Computed values

c-BN, carbon–oxygen defect pair (CN–ON), q = +1, point group C1, approximately Cs / RPBE at r2SCAN's lattice / mean distance from C to 3 B neighbours (for the defect's C, 96-site cell, one k-point): 1.580 Å / mean distance from O to 3 B neighbours (for the defect's O, 96-site cell, one k-point): 1.626 Å